With PBEsol, we obtain for Mo2Ti3C2N3 (R3m) (at 8 GPa) a D(E) averaged from about 0.2 eV below to about 0.2 eV above EF of 0.418 states/eV per atom.

With HSE06, we obtain for Ru2BaSiP (I4mm) (remark: without LO-TO splitting) a highest optical phonon frequency at Γ of 399 cm⁻¹.

With r²SCAN, we obtain for NaCl-type uranium antimonide (remark: doubtful) an isotropic shear modulus μ (Hill approximation) of 29.71 GPa, a modulus of elasticity (Hill average) of 75.88 GPa, an elastic constant C11 of 160.0 GPa, an elastic constant C12 of 5.01 GPa, an elastic constant C44 of 13.59 GPa and a νH of 0.277.

With PBEsol, we obtain for the Pd-Ru-Sn compound PdRu6Sn4 (P3m1) (at 9 GPa) a relative volume change of -4.119 %.

With HSE06, we obtain for Ag6PNbS8 (P-4m2) an average volume per atom of 30.9 Å³/atom.

With PET-OMat-S (machine-learned potential), we obtain for lanthanum iron oxide (La2FeO4) (I4/mmm) an average volume per atom of 13.9 Å³/atom.

Calculations on In2Pb2S3Po2 (P-3m1) with MS0 yield a calculated band-gap energy of 0.00 eV.

With rev-vdW-DF2, we obtain for SnZrSe2Te2 (Cm) (-3.6% biaxial strain in the (100) plane) an average volume per atom of 28.0 Å³/atom.

With Stillinger-Weber (force field), we obtain for Cd3Hg2Se4Te (Imm2) (+2% equibiaxial strain in (100)) an average volume per atom of 29.7 Å³/atom.

Calculations on the Ca-Ti-Rh compound Ca2TiRh3 (R-3m) with AM05 (remark: doubtful: it includes the strain energy of another functional's geometry) yield a ΔHf of -0.43 eV atom⁻¹.

Calculations on the Au-Ag-Sn compound Au2AgSn (R3m) with SevenNet-0 (machine-learned potential) yield a lowest zone-center optical phonon frequency (negative if imaginary) of 39.18 cm⁻¹.

Calculations on hafnium titanium tantalum silicide (HfTiTa2Si8) (P2) with PBEsol yield a ΔHf of -0.59 eV atom⁻¹.